Calculated properties

Th₃GeSi₄ [Amm2, no. 38] was studied in HSE06 hybrid DFT, where its net spin moment equals 0.00 Bohr magnetons per atom.
Within r2SCAN meta-GGA, Hf₃Sn₂N₂ [R3̄m, no. 166] is found to have a net spin moment of 0.00 Bohr magnetons per atom.
LaPtAuSn₂ [P2₁/m, no. 11] was studied in r2SCAN meta-GGA, where its net spin moment equals 0.00 Bohr magnetons per atom.
ordered Hf₀.₂Zr₀.₈N [I4/m, no. 87] was studied in r2SCAN meta-GGA, where its net spin moment equals 0.00 Bohr magnetons per atom.
Zr₃O₃N₂ [Cc, no. 9] was studied in r2SCAN meta-GGA, where its net spin moment equals 0.00 Bohr magnetons per atom.
LiCu₂BeAlTe₄ [Pnma, no. 62] was studied in r2SCAN meta-GGA, where its net spin moment equals 0.00 Bohr magnetons per atom.
Within r2SCAN meta-GGA, Y₂BiO [P4/nmm, no. 129] is found to have a net spin moment of 0.00 Bohr magnetons per atom.
Co₁₀GaB₃ [Fm3̄m, no. 225] was studied in r2SCAN meta-GGA, where its net spin moment equals 0.91 Bohr magnetons per atom.
Within rev-vdW-DF2, Sn₃WO₆ [R3, no. 146] is found to have a net spin moment of 0.00 Bohr magnetons per atom.
La15AgO24 [I4/m] was studied in r2SCAN meta-GGA, where its net spin moment equals 0.00 Bohr magnetons per atom.
Na8Au2Te5Br2Cl28 [P-1] was studied in r²SCAN+rVV10, where its net spin moment equals 0.00 Bohr magnetons per atom.
PrCrN3 [C2/c] was studied in MS2 (remark: 4f moments left out), where its net spin moment equals 0.00 Bohr magnetons per atom.
Si₄N₅ [R3̄, no. 148] was studied in r2SCAN meta-GGA, where its net spin moment equals 0.00 Bohr magnetons per atom.
Within r2SCAN meta-GGA, Y₃ReO₇ [C222₁, no. 20] is found to have a net spin moment of 0.00 Bohr magnetons per atom.
Ta3WNi2N [P4mm] was studied in r2SCAN meta-GGA (remark: the magnetic order is undecided), where its net spin moment equals 0.00 Bohr magnetons per atom.
Within r2SCAN meta-GGA, Ti₂GaGe₃ [Pmma, no. 51] is found to have a net spin moment of 0.00 Bohr magnetons per atom.
HfN [P6₃/mmc, no. 194] was studied in r2SCAN meta-GGA, where its net spin moment equals 0.00 Bohr magnetons per atom.
Within r2SCAN meta-GGA, CsAgPaSbSe₂ [Cmcm, no. 63] is found to have a net spin moment of 0.00 Bohr magnetons per atom.
CoThN [P4₂/mmc, no. 131] was studied in r2SCAN meta-GGA, where its net spin moment equals 0.00 Bohr magnetons per atom.
SrCuN [Pnma, no. 62] was studied in r2SCAN meta-GGA, where its net spin moment equals 0.00 Bohr magnetons per atom.
FePt₄ [I4/m, no. 87] was studied in r2SCAN meta-GGA, where its net spin moment equals 0.96 Bohr magnetons per atom.
SnSe₂ [I4₁/acd, no. 142] was studied in r²SCAN+rVV10, where its net spin moment equals 0.00 Bohr magnetons per atom.
Within r2SCAN meta-GGA, Ca₇Ge₂S₆ [R3̄m, no. 166] is found to have a net spin moment of 0.00 Bohr magnetons per atom.
Within r²SCAN+rVV10, HgBe2Te3 [Cc] is found to have a net spin moment of 0.00 Bohr magnetons per atom.